Computed values

Co2Se3 (R-3c) by DFT-HSE06 → calculated bandgap energy 0.00 eV
KCaGeCl5 (C2/c) by r2SCAN with spin–orbit coupling → spin splitting of the valence band 0.00 meV, α (VB spin splitting) 0.00 eV Å, energy separation of the spin-split conduction bands 0.00 meV, spin-splitting parameter α of the conduction band 0.00 eV Å
Cu2MnSbO4 (P-3m1) by r2SCAN+U → volume 13.8 Å^3/atom
Mo1 Pt2 Si3 (Pmc2₁) by DFT-r2SCAN → formation enthalpy -0.65 eV per atom
CuAu-ordered Ga₂SbAs by GW (G₀W₀@r2SCAN) → calculated minimum direct band gap 0.69 eV, spectral weight of the quasiparticle peak at the VBM 0.75, Z_CBM 0.76, calculated energy gap including spin-orbit interaction 0.51 eV, calculated minimum vertical band gap in the presence of SOC 0.51 eV; vs measured: GaAs0.5Sb0.5 (alloy, F-43m): band gap = 0.81 eV
F11 Hf2 Sr1 (Ibam) by DFT-r2SCAN → volume 16.1 Å^3/atom
Al1 Cu1 Hf1 Pd1 (P6̄m2) by DFT-r2SCAN → N_5d(E_F) of Hf in states/(eV·Hf atom) 1.08, N_4d(E_F) of Pd in states/(eV·Pd atom) 0.18, N_3d(E_F) of Cu in states/(eV·Cu atom) 0.17, N_3p(E_F) of Al in states/(eV·Al atom) 0.43
Li1 Na3 Te6 Th2 (C2/m) by r2SCAN+rVV10 → density of states effective mass for electrons 1.0 m0, CB effective density of states at 300 K 2.7e+19 cm^-3, energy difference between the first and second conduction bands 0.24 eV, effective hole mass 1.3 m0, hole density-of-states effective mass 1.9 m0, effective density of states in the valence band at 300 K 6.7e+19 cm^-3
Cu1 Sc1 Sn1 Te3 (Cmcm) by r2SCAN+rVV10 → valence-band separation E_v1 − E_v2 0.16 eV
Ta2Co3Ni2 (C2/m) by DFT-r2SCAN → J_s 0.39 T, spin polarization at the Fermi level -33 %
Ca1 Cl8 Pb1 Sn2 (P1̄) by r2SCAN+rVV10 shifted to the HSE06 gap → direct absorption onset at α = 1 μm⁻¹ 4.18 eV, calculated optical absorption onset relative to E_g 0.12 eV, direct absorption onset at α = 10 μm⁻¹ 4.26 eV, linear absorption coefficient (direct transitions, 589 nm) 0.00 per μm, limiting efficiency of a 0.5-micrometre-thick solar cell based on the direct absorption spectrum 0.0 %
BaPd2P (I41/amd) by r2SCAN+rVV10 → ⟨V_Bader⟩(Ba) 29.4 Å³, ⟨V_Bader⟩(Pd) 24.6 Å³, ⟨V_Bader⟩(P) 23.5 Å³
Ba1 O6 Pu1 Y1 (P3̄1c) by DFT-r2SCAN → bulk modulus B_0 73 GPa
Fe4 Ni1 Pt4 (I4/mmm) by DFT-r2SCAN → DOS at the Fermi level (SOC included) 0.79 per eV per atom, SOC-corrected cohesive energy 5.06 eV per atom
Cr1 Ir1 Ni1 V1 (Pmmm) by DFT-r2SCAN → principal component of the electric field gradient at the vanadium site -1.56 ×10²¹ V/m², EFG asymmetry (V) 0.66, magnitude of e²qQ/h at the V site 1.96 MHz, frequency of the uppermost V NQR line 0.401 MHz, principal component of the electric field gradient at the chromium site 1.31 ×10²¹ V/m², EFG asymmetry (Cr) 0.65
C₁₅H₉NO₄S (P1̄) by r2SCAN+rVV10 → ⟨V_Bader⟩(C) 9.7 Å³, ⟨V_Bader⟩(H) 5.2 Å³, ⟨V_Bader⟩(O) 17.7 Å³, ⟨V_Bader⟩(N) 12.8 Å³, ⟨V_Bader⟩(S) 25.4 Å³